Computed values

amorphous InGaZnO4 (cooled at 270 K/ps), O atom (bonded to 2 In and 1 Zn; 2.92 Å from the defect) at interstitial H (charge +1; as a hydroxyl; nearest metals In at 2.7 Å, Zn at 2.8 Å, In at 2.8 Å, In at 3.1 Å and In at 3.1 Å) / DFT-r2SCAN (remark: not checked against measurements; a learned potential made the glass; includes a lasting rearrangement of the glass; without the cell's charged background, about 0.2 eV higher per unit of positive charge; with the core hole its sign may differ) / initial-state O 1s binding-energy shift (relative to its element's mean in the defect-free film) -0.74 eV / initial-state O 1s binding-energy shift (relative to the same atom without the defect) 0.08 eV